DFT results

formula & symmetry & method & result \\
\hline
orthorhombic CaRhSi$_{2}$ & Cmcm & anisotropic Eliashberg theory in PBEsol & superconducting critical temperature T$_{c}$ (anisotropic Migdal–Eliashberg) 4.9 K \\
orthorhombic PdPtGa & Pnma & r2SCAN meta-GGA & α$_{sol}$ (flat surface) 38 %; localized surface plasmon resonance quality factor −ε$_{1}$/ε$_{2}$ at 633 nm 0.39; R(633 nm) 63 %; daylight transmittance at a film thickness of 10 nm 24 %; 633 nm reflectivity contrast between light polarizations 7 points; imaginary part of the interband dielectric function averaged over 800–2500 nm 36.4 \\
orthorhombic lithium orthoniobate & Pmn2$_{1}$ & G0W0 from r2SCAN & minimum direct gap from r²SCAN-based G₀W₀ 8.43 eV; difference between the direct and fundamental band gaps (G0W0 from r2SCAN) 0.21 eV \\
orthorhombic CaPdIn$_{4}$ & Pmma & r2SCAN meta-GGA & density ρ 7.08 g/cm3; energy relative to the most stable decomposition products 59 meV/atom; cohesive energy per atom 3.11 eV per atom; DOS at E$_{F}$ 0.34 per eV per atom \\